Q: What does r2SCAN give for the (110) face of RuIr4 [I4/m] (t_film = 8.5 Å)?
A: The work function is 5.09 eV.

Task: estimate the PBEsol result for the Ga_Mg defect in MgNi2O4 [I41/amd] (site fraction 1/4).
Answer: density of states within about 0.4 eV of the Fermi level 0.494 states/eV per atom, spin polarisation near the Fermi level 90.98 %, net spin moment of the cell 8.999 μB and largest spin moment on one atom 0.868 μB

Task: estimate the HSE06 result for the Sn_Ge defect in GeSi11 [R3] (site fraction 1/4).
Answer: calculated widest gap near the Fermi level 0.925 eV and calculated gap between filled and empty levels 0.925 eV

Q: What does SevenNet-l3i5 (machine-learned potential) give for Ba substituting for Nb in NbO [Pm-3m] (1 in 12)?
A: The substitution energy is 2.67 eV.

Task: estimate the PBEsol result for the V_Cs⁰ defect in Cs2ThCl6 [P-3m1] (27-atom supercell, referenced to the pure elements).
Answer: formation energy 5.67 eV

Q: What does PBEsol give for the Mg_V defect in bcc vanadium (site fraction 1/32)?
A: The density of states within about 0.4 eV of the Fermi level is 1.502 states/eV per atom.

Task: estimate the PET-OMat-S (machine-learned potential) result for the I_i⁰ defect in Cs2LiCrI6 [P-3m1] (30-atom supercell, referenced to the pure elements).
Answer: formation energy 0.85 eV

Task: estimate the PET-OMat-S (machine-learned potential) result for the B_Si defect (site 5 of 8) in ordered Si0.5Ge0.1875Sn0.3125 [P1] (site fraction 1/16).
Answer: substitution energy 0.63 eV

Task: estimate the PET-OMat-S (machine-learned potential) result for the (110) face of MnCo3Ga4 [P4/mmm] (t_film = 3.9 Å).
Answer: surface energy 1.41 J/m2

Q: What does r2SCAN give for a neutral Cl vacancy in Cs2LuAgCl6 [Fm-3m] (40-atom cell)?
A: The net spin moment of the cell is 1 μB and the largest spin moment on one atom is 0.347 μB.

Q: What does HSE06 give for ordered Zn0.75Hg0.25S0.75Te0.125Se0.125 [Imm2]?
A: The mean distance from Te to its 4 nearest neighbours is 2.596 Å.

Q: What does rVV10 give for the (001) surface of Ca3RhSn3 [C2/m] (14.2 Å film)?
A: The density of states within about 0.2 eV of the Fermi level is 0.567 states/eV per atom.

Task: estimate the r2SCAN result for a sheet of HfSn4SSe9 (remark: doubtful).
Answer: ionization potential 6.19 eV

Q: What does r2SCAN give for the (11-20) face of rhombohedral perovskite LaNiO3 (t_film = 10.8 Å)?
A: The mean distance to the nearest neighbour is 1.992 Å, the distance between the film's outermost nuclei is 10.07 Å and the shortest distance between two atoms is 1.816 Å.

Q: What does PET-OMat-S (machine-learned potential) give for the Ge_Sn defect in Cs2ZnSnTe4 [I-42m] (site fraction 1/4)?
A: The substitution energy is 0.44 eV.

Q: What does r2SCAN give for the Sn_Ni defect in FePt2Ni [P4/mmm] (site fraction 1/8)?
A: The substitution energy is 0.22 eV.

Task: estimate the r2SCAN result for the (100) surface of GaAl2As3 [Pmn21] (10.0 Å film).
Answer: electron affinity 4.34 eV

Q: What does HSE06 give for the Te_i⁰ defect in TiSn3S4Te4 [C2/m] (36-atom supercell, referenced to the pure elements) (remark: doubtful: it includes the strain energy of another functional's geometry)?
A: The formation energy is 1.31 eV.

Q: What does PET-OMat-S (machine-learned potential) give for aluminum telluride [I41md]?
A: The volume is 36.9 Å³/atom.

Q: What does r2SCAN give for the Hf_Al⁰ defect in HfFe2Al [P4/mmm] (supercell of 32 atoms)?
A: The mean outward shift of the defect site's first shell of neighbours is 0.040 Å and the largest shift of a host atom is 0.053 Å.

Task: estimate the r2SCAN result for the Sn_Pt⁰ defect (site 2 of 2) in La5Pt2Sn [Fmmm] (supercell of 32 atoms).
Answer: mean outward shift of the defect site's first shell of neighbours 0.137 Å and largest shift of a host atom 0.265 Å

Q: What does r²SCAN+D3(BJ) give for RbPtO6I [P312]?
A: The volume is 16.3 Å³/atom.

Task: estimate the r2SCAN result for TiTa2Ge6 [C222].
Answer: calculated band gap 0.00 eV

Q: What does r2SCAN give for a neutral Sc vacancy (16-fold site) in Sc3Cu7Zn2 [C2/m] (36-atom cell)?
A: The density of states within about 0.4 eV of the Fermi level is 0.603 states/eV per atom.